Simulation summary

We ran r²SCAN on orthorhombic Ni13Ir3 (111) in Amm2, orthorhombic (slab: large) and found that its adsorption energy of OH by r2SCAN is -0.75 eV.

When monoclinic SrPbO2 in P21/m, monoclinic is calculated with r²SCAN, the net moment is 0.00 μB/atom.

When tetragonal Ti2CrB2 in P4/mbm, tetragonal is calculated with r²SCAN, the shear modulus is 180 GPa and the Young's modulus is 420 GPa.

We ran r²SCAN on triclinic La7LuInAl7O24 in P1, triclinic and found that its net moment is 0.00 μB/atom.